Hf$_2$Zr$_2$SnS$_{10}$ (hafnium zirconium tin sulfide) (space group C2/m)
functional: r2SCAN
m$_e$*: 0.63 m₀

Zn$_3$Mg$_2$S$_4$Se (space group I$\bar{4}$m2), substitutional P impurity at the S site (next to 4 Zn), 1-in-12 replacement
functional: r2SCAN
cell length a: 3.945 Å
unit-cell parameter c: 27.59 Å
mean distance between the dopant and its 4 nearest neighbours: 2.349 Å
atomic volume change ΔΩ/Ω$_0$: 0.379 %